An In atom (neighbours O at 2.10, 2.13, 2.14 and 2.19 Å; H at 1.83 Å; nearest metal Zn at 2.99 Å; 1.83 Å from the defect) at an O vacancy holding two H (charge +2; as one H on metal and a hydroxyl; the missing O was bonded to 2 In and 2 Zn; nearest metals In at 1.9 Å, In at 2.1 Å, Zn at 2.4 Å, Zn at 3.1 Å and Ga at 3.6 Å) in low-density a-InGaZnO4 (ρ = 5.53 g/cm³) was studied in DFT-r2SCAN (remark: such values missed their lab check, which had only other elements; a learned potential made the glass), where its C_Q (e²qQ/h) of ¹¹⁵In equals 106 MHz and its asymmetry parameter η of the electric field gradient tensor equals 0.82.
Within DFT-r2SCAN, an In atom (bonded to 5 O; to 6 O without the defect; 2.43 Å from the defect) at an O vacancy (charge +2; the missing O was bonded to 2 In, 1 Ga and 1 Zn; nearest metals Zn at 2.2 Å, Ga at 2.4 Å, In at 2.4 Å, In at 2.6 Å and Zn at 3.5 Å) in amorphous In-Ga-Zn oxide (In:Ga:Zn = 2:1:1) (remark: such values missed their lab check, which had only other elements; a learned potential made the glass) is found to have a C_Q (e²qQ/h) of ¹¹⁵In of 156 MHz and an asymmetry parameter η of the electric field gradient tensor of 0.71.
Within DFT-r2SCAN, an In atom (bonded to 5 O at 2.07 to 2.26 Å) in amorphous In-Ga-Zn oxide (In:Ga:Zn = 4:1:1) (defect-free, quenched sample 4) (remark: such values missed their lab check, which had only other elements; a learned potential made the glass) is found to have a C_Q (e²qQ/h) of ¹¹⁵In of -194 MHz and an asymmetry parameter η of the electric field gradient tensor of 0.77.
An In atom (bonded to 6 O; to 5 O without the defect; 2.58 Å from the defect) at interstitial H (charge +1; as a hydroxyl; nearest metals In at 2.5 Å, In at 2.6 Å, In at 2.6 Å, In at 2.9 Å and In at 3.1 Å) in amorphous In-Ga-Zn-O (In:Ga:Zn = 10:1:1) was studied in DFT-r2SCAN (remark: such values missed their lab check, which had only other elements; a learned potential made the glass), where its C_Q (e²qQ/h) of ¹¹⁵In equals 170 MHz and its asymmetry parameter η of the electric field gradient tensor equals 0.49.
Within LAK on r2SCAN geometries, an In atom (bonded to 5 O and 1 H; to 6 O without the defect; 2.29 Å from the defect) at an O vacancy holding two H (charge +2; as one H on metal and a hydroxyl; the missing O was bonded to 2 In and 1 Ga; nearest metals In at 2.1 Å, In at 2.4 Å, Ga at 2.4 Å, Ga at 3.2 Å and Zn at 3.5 Å) in amorphous In-Ga-Zn-O (In:Ga:Zn = 3:1:2) (remark: such values missed their lab check, which had only other elements; a learned potential made the glass) is found to have a C_Q (e²qQ/h) of ¹¹⁵In of -218 MHz.
Within HSE06 on r2SCAN geometries, an In atom (neighbours O at 2.10, 2.23, 2.24, 2.30 and 2.35 Å; H at 1.85 Å; nearest metal In at 3.12 Å; 1.85 Å from the defect) at an O vacancy holding one H (charge +1; as H on metal; the missing O was bonded to 3 In and 1 Zn; nearest metals In at 2.0 Å, In at 2.4 Å, In at 2.5 Å, Zn at 2.9 Å and In at 3.4 Å) in amorphous In-Ga-Zn-O (In:Ga:Zn = 5:1:3) (remark: such values missed their lab check, which had only other elements; a learned potential made the glass; the structure isn't a minimum in HSE06) is found to have a C_Q (e²qQ/h) of ¹¹⁵In of -278 MHz and an asymmetry parameter η of the electric field gradient tensor of 0.34.
An In atom (bonded to 4 O at 2.01 to 2.12 Å) in a-In-Ga-O (cation ratio In:Ga = 1:1) (pristine structure from quench run 4) was studied in HSE06 on r2SCAN geometries (remark: such values missed their lab check, which had only other elements; a learned potential made the glass), where its C_Q (e²qQ/h) of ¹¹⁵In equals -338 MHz.
Within LAK on r2SCAN geometries, an In atom (bonded to 5 O at 2.08 to 2.58 Å) in amorphous In-Ga-Zn-O (In:Ga:Zn = 2:2:1) (pristine structure from quench run 5) (remark: such values missed their lab check, which had only other elements; a learned potential made the glass) is found to have a C_Q (e²qQ/h) of ¹¹⁵In of -192 MHz.
An In atom (bonded to 5 O; 2.60 Å from the defect) at interstitial H (charge +1; as a hydroxyl; nearest metals Zn at 2.3 Å, Zn at 2.5 Å, In at 2.6 Å, Zn at 2.9 Å and In at 2.9 Å) in a-In-Zn-O (cation ratio In:Zn = 1:1) was studied in DFT-r2SCAN (remark: such values missed their lab check, which had only other elements; a learned potential made the glass), where its C_Q (e²qQ/h) of ¹¹⁵In equals -262 MHz and its asymmetry parameter η of the electric field gradient tensor equals 0.69.
Within LAK on r2SCAN geometries, an In atom (bonded to 5 O; to 6 O without the defect; 2.47 Å from the defect) at interstitial H (charge +1; as a hydroxyl; nearest metals In at 2.5 Å, In at 2.6 Å, Zn at 2.7 Å, In at 2.8 Å and Zn at 2.8 Å) in amorphous In-Ga-Zn oxide (In:Ga:Zn = 1:1:2) (remark: such values missed their lab check, which had only other elements; a learned potential made the glass; the sign means little, as η is near 1) is found to have a C_Q (e²qQ/h) of ¹¹⁵In of -333 MHz.
An In atom (bonded to 5 O; 3.51 Å from the defect) at interstitial H (charge -1; as H on metal; nearest metals In at 1.8 Å, In at 2.2 Å, In at 2.8 Å, In at 3.4 Å and In at 3.5 Å) in amorphous In2O3 was studied in HSE06 on r2SCAN geometries (remark: such values missed their lab check, which had only other elements; a learned potential made the glass; usually not the lowest form at this charge; the sign means little, as η is near 1), where its C_Q (e²qQ/h) of ¹¹⁵In equals 321 MHz.
Within LAK on r2SCAN geometries, an In atom (bonded to 5 O at 2.02 to 2.24 Å) in amorphous In-Ga-Zn-O (In:Ga:Zn = 3:1:1) (pristine structure from quench run 1) (remark: such values missed their lab check, which had only other elements; a learned potential made the glass) is found to have a C_Q (e²qQ/h) of ¹¹⁵In of -266 MHz.
An In atom (bonded to 5 O; to 6 O without the defect; 3.96 Å from the defect) at an O vacancy (charge 0; the missing O was bonded to 1 In and 2 Ga; nearest metals Ga at 1.5 Å, In at 1.7 Å, Ga at 2.9 Å, In at 3.0 Å and Zn at 3.2 Å) in amorphous In-Ga-Zn-O (In:Ga:Zn = 4:2:3) was studied in DFT-r2SCAN (remark: such values missed their lab check, which had only other elements; a learned potential made the glass), where its C_Q (e²qQ/h) of ¹¹⁵In equals -286 MHz and its asymmetry parameter η of the electric field gradient tensor equals 0.78.
Within LAK on r2SCAN geometries, an In atom (bonded to 5 O at 2.07 to 2.19 Å) in amorphous In-Ga-Zn-O (In:Ga:Zn = 5:1:6) (pristine structure from quench run 3) (remark: such values missed their lab check, which had only other elements; a learned potential made the glass) is found to have a C_Q (e²qQ/h) of ¹¹⁵In of 152 MHz.
Within HSE06 on r2SCAN geometries, an In atom (bonded to 6 O at 2.03 to 2.36 Å) in amorphous In-Ga oxide (In:Ga = 3:1) (defect-free, quenched sample 3) (remark: such values missed their lab check, which had only other elements; a learned potential made the glass) is found to have a C_Q (e²qQ/h) of ¹¹⁵In of -387 MHz.
Within DFT-r2SCAN, an In atom (bonded to 6 O; 3.47 Å from the defect) at interstitial H (charge +1; as a hydroxyl; nearest metals Ga at 2.5 Å, Ga at 2.6 Å, Ga at 2.6 Å, In at 2.8 Å and In at 2.9 Å) in a-In-Ga-O (cation ratio In:Ga = 2:1) (remark: such values missed their lab check, which had only other elements; a learned potential made the glass) is found to have a C_Q (e²qQ/h) of ¹¹⁵In of 230 MHz and an asymmetry parameter η of the electric field gradient tensor of 0.73.
An In atom (neighbours O at 2.06, 2.07, 2.10 and 2.15 Å; H at 1.87 Å; nearest metal In at 3.32 Å; 1.87 Å from the defect) at an O vacancy holding one H (charge -1; as H on metal; the missing O was bonded to 3 In and 1 Ga; nearest metals Ga at 1.6 Å, In at 1.7 Å, In at 2.3 Å, In at 2.5 Å and Ga at 3.7 Å) in amorphous In-Ga-Zn oxide (In:Ga:Zn = 3:2:1) was studied in LAK on r2SCAN geometries (remark: such values missed their lab check, which had only other elements; a learned potential made the glass; it may ionize in a larger cell; metals trap two of the electrons, and in HSE06 such forms are almost never as stable as charge +1), where its C_Q (e²qQ/h) of ¹¹⁵In equals 111 MHz and its asymmetry parameter η of the electric field gradient tensor equals 0.73.